DFT results

Q: What does r2SCAN+rVV10 give for a free-standing Hf₀.₅Zr₀.₅O₂ slab (parent phase: polar orthorhombic Pca21, orientation: (011), cation layers: 8) ([001] polar axis, layer-by-layer Hf/Zr ordering, biaxial strain ε = -3%, adsorbate-free) (remark: not checked against measurements)?
A: The tension-positive in-plane stress of the strain-matched bulk in the direction of the 5.09 Å cell edge is -13.63 GPa, the yy component of the bulk stress tensor at equal strain (x along the 5.09 Å cell vector, z along the film normal, positive for tension) is -11.32 GPa and the absolute in-plane shear stress of the equally strained bulk along the 5.09 Å lattice vector is 0.10 GPa.

Q: What does r2SCAN + T-matrix and Boltzmann transport give for Mn_{Sn} in rutile tin dioxide in No. 136 (1×10^20 uncharged defects per cm³, each with 3 unpaired electrons, mean over directions) (remark: this method missed its lab check; leaves out scattering by the defect's spin or reorientation)?
A: The κ_L (300 K, defect mass perturbation only) is 42.6 W/mK and the lattice thermal conductivity at 300 K with defect scattering from force-constant changes only is 43.2 W/mK.